Simulation summary

Compound  Space group  Method  400–700 nm absorption cross section per volume of a sphere in water in the small-particle limit [μm²/μm³]  700–1350 nm absorption cross section per volume of a sphere in water in the small-particle limit [μm²/μm³]
Ag2 Al4 La1 Si1  P4/nmm  DFT-r2SCAN  12  5.3